Computed values

rev-vdW-DF2 predicts that the loss of one Cl atom from adsorbed Si2Cl6 to the Co/Si-terminated CoSi(100) surface, leaving SiCl2SiCl3* and Cl* has a r(Si···Cl) of the scissile bond in the transition structure of 2.87 Å, a magnitude of the imaginary frequency at the transition state in the rigid-slab approximation of 93 cm-1, a net atomic Bader charges summed over the adsorbate in the transition state of -0.66 e and a ΔE_ZPE‡ for the forward reaction of -0.01 eV.
r²SCAN+rVV10 gives HfO2 in the polar orthorhombic Pca2_1 structure with Al replacing 6.25% of the cations and O vacancies on 1.56% (compensating) and 1.56% (uncompensated) of the O sites (stress-free, one quasi-random Hf30Al2O62 cell) a mean Al charge state from Bader partitioning, positive for electron loss of 2.59 e, a mean Hf charge state from Bader partitioning, positive for electron loss of 2.69 e and a mean O charge state from Bader partitioning, positive for electron loss of -1.38 e.
r²SCAN+rVV10 gives a top Zr atom (originally bonded to 6 O) carrying 1 OiPr (the surface has 1 H on its O atoms) on m-ZrO2(-111), clean surface (1.33 nm² cell) an atoms-in-molecules (AIM) Bader charge of Zr of 2.69 e, a total net charge on the ligands (Bader) of -0.70 e, an outward displacement Δz of the zirconium atom of 0.00 Å, a shortest surface bond of the Zr atom of 2.04 Å and a remaining back-bond count of the Zr atom to the surface of 6.
transition-state theory on optB88-vdW//r²SCAN+rVV10 (no better than guessing on published processes) gives the initial uptake of dicarbonyl(cyclopentadienyl)(ethyl)ruthenium after the inhibitor (dimethylamino)trimethylsilane (100 Pa; a layer with a one-molecule gap in each cell wherever it stays, which leaves SiOCH with none) on bare Ru(0001) versus methylated amorphous SiO2 (a model of SiOCH), with 2.8 Si-CH3 and 1.4 OH per nm² (precursor at 10 Pa) (remark: r2SCAN+rVV10 missed its lab check on sticking probabilities; first steps on ideal surfaces, not a film's selectivity; one patch of a glass that a learned potential made; the slab may have a lower form; this approach missed its lab check on selectivity; uptake on Ru(0001) may be too high) an orders of magnitude by which uptake on Ru(0001) is faster than on SiOCH at 150 °C of 11.5, an orders of magnitude by which uptake on Ru(0001) is faster than on SiOCH at 250 °C of 9.4 and an orders of magnitude by which uptake on Ru(0001) is faster than on SiOCH at 350 °C of 8.1.
r²SCAN+rVV10//rev-vdW-DF2 gives the reaction Ru(cymene)(chd)* → Ru(cyclo[CH2CHCHCHCHCH])(cymene)* + H* on Ru(0001) precovered with 5.7 NH per nm² (1.59 nm² cell, chd: 1,3-cyclohexadiene, cymene: p-cymene) (remark: the same calculation in rev-vdW-DF2 missed its lab check on clean surfaces' barriers; any barrier to entering the layer is left out) an ETS − E(gas-phase reactant) of -0.54 eV.
optB88-vdW//rev-vdW-DF2 predicts that zirconium dibromide (ZrBr2) (R-3) (remark: has imaginary modes; open d shells are described poorly without a U; only collinear orders in a small cell were searched) has a net moment m per formula unit of 0.33 μ_B and a site magnetic moment (max.) of 0.30 μ_B.
r²SCAN+rVV10 predicts that a free-standing (10-11) film of 4 cation layers cut from hexagonal (P-3m1) La2O3 (indexed on a 3.9 × 3.9 × 6.1 Å cell, bare) (remark: not checked against measurements) has an avg. cation Bader charge, cation layer no. 1 from surface, avg. of both faces of 2.01 e and an avg. cation Bader charge, cation layer no. 2 from surface, avg. of both faces of 2.08 e.
r²SCAN+rVV10 predicts that one CO molecule in organosilicate glass (SiCOH) with CH2 as a quarter of its bridges (modelled as Si32C16O48H32) (at one cell's bottleneck, in a ring of 7 Si and 7 O atoms, centred 2.46 Å from the nearest atom of the undisturbed glass, closest contact C to O 2.69 Å, at the transition state) (remark: the glass is a bond-switching model) has a molecular Bader charge of -0.02 e, a molecular bond length of 1.139 Å, a largest single-atom displacement of the glass network of 0.23 Å and an E_strain (glass) of 0.18 eV.
r²SCAN+rVV10//rev-vdW-DF2 gives cyclo[CH2CH2CH2CH2CH2]* → cyclo[CH2CH2CH2CH2CH]* + H* on the Si-terminated (111) surface of CoSi2 (remark: the same calculation in rev-vdW-DF2 missed its lab check) a reaction barrier measured from the adsorbed reactant of 0.92 eV and an ETS − E(gas-phase reactant) of 0.51 eV.
DD-RSH-CAM predicts that interstitial C in ceria (cerium dioxide) (remark: a lower state may be missing; this method missed its lab check on levels) has an emission FWHM at room temperature for hole capture in charge state +3 of 0.75 eV.
rev-vdW-DF2 gives an adatom of Zr on free-standing monolayer 1T-ZrS2 (remark: a further charge may be stable) a charge state with the lowest formation energy at midgap EF of 1 e.
r²SCAN predicts that an O atom (of a hydroxyl; neighbours Zn at 2.01 Å (which has 4 O), Zn at 2.02 Å (5 O), In at 2.17 Å (6 O); H at 1.002 Å; 1.0 Å from the defect) at an O vacancy holding two H (charge +2; as one H on metal and a hydroxyl; the missing O was bonded to 1 In, 1 Ga and 1 Zn; nearest metals Ga at 1.8 Å, In at 2.4 Å, Zn at 2.5 Å, Zn at 3.0 Å and Ga at 3.6 Å) in amorphous InGaZnO4 (remark: such values missed their lab check; a learned potential made the glass) has a ¹⁷O quadrupolar coupling constant C_Q of -4.45 MHz and a η (EFG) of 0.30.